Task: estimate the DFT (r2SCAN) result for KEr(SO4)2 (P21/c).
Answer: average volume of potassium atoms by Bader partitioning 19.7 Å³, average volume of erbium atoms by Bader partitioning 12.3 Å³, average volume of sulfur atoms by Bader partitioning 3.3 Å³ and average volume of oxygen atoms by Bader partitioning 14.8 Å³